Calculated properties

YH2(111) (Fm-3m)/Te2O5(001) (P21) stack; r²SCAN+rVV10; shortest interatomic distance across the interface 2.14 angstrom; interface dipole barrier -2.63 eV
VRh3(110) (Pm-3m)/Y2O3(110) (Ia-3) stack; r²SCAN+rVV10; shortest interatomic distance across the interface 1.81 angstrom; interface dipole barrier 2.41 eV
TiN(100) (Fm-3m)/Li2AgSb(110) (F-43m) stack, coincidence cell 2; r²SCAN+rVV10; shortest interatomic distance across the interface 2.02 angstrom; interface dipole barrier -1.07 eV
P63/mmc C(0001) on Fm-3m RbH(100); r²SCAN+rVV10; shortest interatomic distance across the interface 3.53 angstrom; interface dipole barrier 0.901 eV